Calculated properties

formula & space group & system & functional & remark & result \\
\hline
aqueous-phase transformation of the distorted octahedral complex [Sc(OH)3(H2O)3] into the trigonal bipyramidal complex [Sc(OH)3(H2O)2] (both singlets) & - & stoichiometry completed with H₂O(l) & r²SCAN-D4/SMD//B3LYP-D4 with no outer waters & not checked against measurements & standard Gibbs free energy change at 25 °C 12.9 kJ/mol \\
amorphous InGaZnO4 (cooled at 270 K/ps) & - & O atom (bonded to 3 In and 1 Ga at 1.87 to 2.33 Å), defect-free, quenched sample 3 & r²SCAN with semicore states & such values missed their lab check; a learned potential made the glass & NQCC C_Q for ¹⁷O 2.68 MHz \\
SiH4 adsorbed on α-cristobalite SiO2(101) with 4.9 Si-H per nm² & - & associative (non-dissociative) adsorption at 0.61 nm⁻² & r²SCAN+rVV10 & - & E_def(surface) 0.00 eV; adsorbate distortion energy 0.00 eV; adsorbate-surface interaction energy E_int at the adsorbed geometry -0.18 eV; nonlocal vdW term of the adsorption energy -0.12 eV; ΔZPE of adsorption 0.03 eV; highest-frequency harmonic mode of the adsorbate 2242 1/cm \\
AlMe2Cl adsorbed on GaN(0001), with H on three in four of the top Ga atoms & - & associative (non-dissociative) adsorption at 0.95 nm⁻² & rev-vdW-DF2//r²SCAN+rVV10 & not checked against measurements; the slab has an unscreened polarization field; counts from the monomer, though the vapour can be largely dimers; a bond of the surface opens & ΔE_ads (negative means binding) -1.55 eV \\
reaction MoO2Br2(g) + 2/9 (CH3)3CNH2(g) → Mo(s) + 8/9 CO2(g) + 1/9 N2(g) + 2 HBr(g) + 2/9 H2O(g) & - & - & ωB97M(2) with measured sublimation enthalpies & the same calculation in ωB97M-V missed its lab check & reaction enthalpy at 298 K 1.12 eV \\
α-Al2O3 & - & N_O-H_i pair, charge +1, spin 1/2, about C1 symmetry, nucleus: Al with 5 O at 1.78 to 1.99 Å and 1 N at 2.22 Å, 2.22 Å from the atom with the most spin & PBEsol on HSE06 geometries & - & aluminum-27 nuclear quadrupole coupling eQV_zz/h 3.90 MHz; site spin magnetisation (Voronoi-cell integration) 0.008 electrons \\
unimolecular gas-phase decomposition of HfCl3(OSiH3) to HfCl3 + SiH3O & - & - & ωB97M-V//ωB97X-D3(BJ) & not checked against measurements & ΔE_diss(0 K) 6.08 eV \\
Mn-doped Σ13 (320)[001] symmetric tilt grain boundary in fcc Cu & - & Cu-site substitution at the site of greatest compression, GB area per solute 0.69 nm² & r²SCAN & this method missed its lab check & segregation energy relative to a substitutional site in bulk Cu (negative = favorable segregation) 0.24 eV \\
the reaction Rh(cod)Cp(g) + 1/2 CH3OH(g) → Rh(s) + cod(g) + CpH(g) + 1/2 HCHO(g) & - & cod: 1,5-cyclooctadiene & r²SCAN+rVV10//rev-vdW-DF2 & this method missed its lab check, putting depositions too far uphill & electronic energy change of the reaction, ΔE 1.02 eV; reaction free energy ΔG(T = 200 °C, pi = 1 bar for each gas) 0.04 eV; reaction free energy ΔG(T = 300 °C, pi = 1 bar for each gas) -0.14 eV; reaction free energy ΔG(T = 400 °C, pi = 1 bar for each gas) -0.33 eV \\
pristine iridium (111) substrate & - & reacted SiH3Cl (split into ClSi (on Ir) and 3 × H (on Ir)), surface coverage 0.98 nm⁻² & r²SCAN on r²SCAN+rVV10 geometries & other products may be lower & work function with the adsorbate present 5.14 eV \\
SrPdIn4 & Cmcm & r2SCAN structure, axes a < c < b & LAK & - & ballistic conductance per unit area across the (111) plane 0.495 ×10¹⁵ S/m² \\
a-Ga-Zn-O (cation ratio Ga:Zn = 5:1) & - & O atom (neighbours Ga at 1.83 Å (which has 3 O), Zn at 1.93 Å (4 O), Ga at 1.95 Å (6 O); 2.91 Å from the defect) at an O vacancy holding one H (charge 0; as H on metal; the missing O was bonded to 3 Ga; nearest metals Ga at 1.9 Å, Ga at 1.9 Å, Ga at 2.0 Å, Ga at 3.6 Å and Zn at 3.7 Å) & LAK on r²SCAN geometries & not checked against measurements; a learned potential made the glass; this form is never the stable one in HSE06 & isotropic component of the ¹⁷O hyperfine tensor -111 MHz; ¹⁷O hyperfine tensor eigenvalue closest to zero -86.0 MHz; intermediate-magnitude ¹⁷O A-tensor principal component -87.0 MHz; principal value of A(¹⁷O) with the largest magnitude -159 MHz \\
Ni(CH2CHCH)Cp adsorbed on Si-terminated NiSi2(111) & - & - & RPBE//rev-vdW-DF2 & the same calculation in rev-vdW-DF2 missed its lab check & ΔEf (vs. Ni(s), CH4(g), H2(g)) 10.22 eV \\
β-phase Si3N4(0001) with surface group densities of 6.0 nm⁻² (NH2) and 6.0 nm⁻² (NH) & - & reaction N-H* + ZnEt2 → N-ZnEt* + C2H6 (first ligand exchange), lateral cell area of 1.50 nm² & RPBE//r²SCAN+rVV10 & r2SCAN+rVV10 missed its lab check on barriers & activation energy from the adsorbed state 1.28 eV; apparent activation energy (TS relative to the separated reactants) 1.67 eV; Ea,rev (from adsorbed products) 1.95 eV; overall activation energy, largest rise from any state to a later one, with desorption included 1.67 eV \\
gas-phase dissociation tBuNHNH2 → CH3C(CH2)(CH3)NHNH2 + H & - & parent molecule: tert-butylhydrazine & B2GP-PLYP-D3(BJ)//ωB97X-D3(BJ) & not checked against measurements & ΔE_diss(0 K) 4.23 eV \\
dissociation of adsorbed SiH2F into adsorbed SiHF and an adsorbed H atom on Si-terminated MnP-type RhSi(011) (axes b < a < c) & - & - & optB88-vdW//rev-vdW-DF2 & not checked against measurements & reaction energy at infinite separation of the adsorbed species -0.22 eV \\